DFT results

MnFeCo<sub>2</sub>Ni<sub>4</sub> (P4/mmm, No. 123), cobalt-site aluminum (Al<sub>Co</sub>) (next to 4 Mn and 8 Ni), 1 in 8 by r²SCAN -> lattice constant a 3.574 Å, lattice constant c 7.011 Å, mean distance from the doped site to its 12 nearest neighbours 2.550 Å, change in volume per atom 0.651 %
V<sub>7</sub>Cr(100) (I4/mmm, No. 139), 10.4 Å film by r2SCAN+rVV10 -> surface energy 3.0 J/m²
CuIn2AsTe2 (I-4m2), (100) surface, 8.7 Å film by HSE12 -> calculated smallest direct gap 1.109 eV
HfZrMoZn (F-43m, No. 216) by HSEsol+SOC -> density of states within about 0.2 eV of the Fermi level 0.685 states/eV per atom, mean Fermi velocity 4.223 10⁵ m/s
YCuP(11-20) (P-6m2, No. 187), 7.8 Å film by PET-OMat-S (machine-learned potential) -> surface energy 1.4 J/m²
Al<sub>5</sub>P<sub>2</sub>As<sub>2</sub>Sb (R3m, No. 160) by r²SCAN -> calculated widest gap near the Fermi level 0.636 eV, calculated gap between filled and empty levels 0.636 eV
KTaO3 (R-3), neutral Li interstitial, 40-atom cell, from the pure elements by HSE (remark: doubtful: it includes the strain energy of another functional's geometry) -> formation energy 1.2 eV
Hf5Rh4Cu (P4/mmm), (110) surface, 9.2 Å film by optB88-vdW -> density of states within about 0.2 eV of the Fermi level 0.699 states/eV per atom
Li2BiSbTe4 (P2/m), neutral Sb-on-Bi antisite, 32-atom cell by HSE -> calculated widest gap near the Fermi level 1.247 eV, calculated gap between filled and empty levels 1.247 eV
ScSb<sub>5</sub>Se<sub>3</sub>Te<sub>6</sub> (P1, No. 1), neutral tellurium vacancy (V<sub>Te</sub>) (site 1 of 6), 30-atom cell by HSE06+D3(BJ) -> calculated widest gap near the Fermi level 0.936 eV, calculated gap between filled and empty levels 0.936 eV
InGa2Al4N7 (R3m), C substituting for N (site 5 of 7), 1 in 21 by r2SCAN+D3(BJ)-ATM (remark: doubtful: the moment doesn't fit the electron count, so bands are partly filled on this k-mesh) -> net spin moment of the cell 0.750 μB, largest spin moment on one atom 0.290 μB
Ti<sub>12</sub>HfIn<sub>3</sub> (Imm2, No. 44) by SCAN+rVV10 (remark: doubtful: it includes the strain energy of another functional's geometry) -> energy of mixing from Ti3In and Ti3Hf in the P63/mmc structure 17.74 meV/atom
NiCu2Zn3 (P-3m1), (10-10) surface, 10.6 Å film by BEEF-vdW -> calculated band gap 0.0 eV
Sn<sub>2</sub>WMoS<sub>8</sub> (P3m1, No. 156), neutral sulfur on the tin site (S<sub>Sn</sub>) (site 1 of 2), 36-atom cell, from the pure elements by r2SCAN+D3(BJ)-ATM -> formation energy 1.7 eV
TiGaAl(001) (I4<sub>1</sub>/amd, No. 141), 6.0 Å film by GGA-PBEsol -> calculated band gap 0.0 eV
Ru2B3 (P63/mmc), Pd substituting for Ru, 6.25% Pd by HSE (remark: doubtful: the cell isn't fully relaxed) -> density of states within about 0.4 eV of the Fermi level 0.147 states/eV per atom
Ti<sub>2</sub>TaNbC<sub>4</sub> (Pmmm, No. 47), carbon-site phosphorus (P<sub>C</sub>) (next to 2 Ta and 4 Ti), 1 in 16 by HSE -> substitution energy 1.4 eV
Y<sub>6</sub>SiS<sub>5</sub> (C2/m, No. 12) by HSE -> density of states within about 0.4 eV of the Fermi level 0.326 states/eV per atom, shear modulus (Hill average) 56.90 GPa, Young's modulus (Hill average) 141.2 GPa, Poisson's ratio (Hill average) 0.241
Zn<sub>5</sub>IrPd<sub>10</sub> (Immm, No. 71) by GGA-PBEsol -> calculated band gap 0.0 eV
MnGaB (Cmmm, No. 65) by CHGNet 0.3.0 (machine-learned potential) -> volume 12 Å³ per atom
MnPd4Cu4 (I4/mmm) by GGA-PBEsol -> density of states within about 0.2 eV of the Fermi level 0.418 states/eV per atom, spin polarisation near the Fermi level -3.06 %, shear modulus (Hill average) 65.05 GPa, Young's modulus (Hill average) 173.9 GPa, elastic constant C11 287.9 GPa, elastic constant C12 95.18 GPa
ordered Sn<sub>0.4</sub>Si<sub>0.6</sub> (I-4m2, No. 119), neutral tin on the silicon site (Sn<sub>Si</sub>) (site 2 of 3), 30-atom cell, Si-rich by r2SCAN+SOC (remark: doubtful: it includes the strain energy of another functional's geometry) -> formation energy -0.4 eV
Si<sub>2</sub>CN<sub>4</sub> (Aea2, No. 41), silicon-site rhodium (Rh<sub>Si</sub>), 25% Rh by r2SCAN+D3(BJ)-ATM -> calculated widest gap near the Fermi level 2.594 eV, calculated gap between filled and empty levels 0.360 eV
LaIrSbO(100) (P4/nmm, No. 129), 12.6 Å film by HSEsol+SOC (remark: doubtful) -> work function 3.6 eV
ZrAu(101) (P4/mmm, No. 123), 9.8 Å film by DFT-LDA (remark: doubtful: it includes the strain energy of another functional's geometry) -> surface energy 1.7 J/m²
CaMgYZn(110) (P4mm, No. 99), 5.0 Å film by GGA-PBEsol -> surface energy 0.8 J/m²
K<sub>2</sub>CuO<sub>2</sub>(110) (I4/mmm, No. 139), 10.9 Å film by PBEsol+U -> net magnetic moment 0.2 μB per atom
CsAgTeCl<sub>6</sub>(11-20) (P312, No. 149), 10.4 Å film by HSE -> calculated band gap 2.9 eV
SrCaCuSb (I-4m2, No. 119) by mBJ -> calculated band gap 0.2 eV
MgCdIn<sub>4</sub>O<sub>8</sub> (C2/m, No. 12), neutral native oxygen interstitial (O<sub>i</sub>), 28-atom cell, from the pure elements by MACE-MPA-0 (machine-learned potential) -> formation energy 1.2 eV
HfTi5N4O6 (Cm), P substituting for N (site 1 of 4), 1 in 12 by HSE (remark: doubtful: it includes the strain energy of another functional's geometry) -> substitution energy 3.0 eV
La<sub>2</sub>Cu<sub>6</sub>P<sub>3</sub>(10-10) (P-62m, No. 189), 6.2 Å film by r²SCAN -> work function 2.7 eV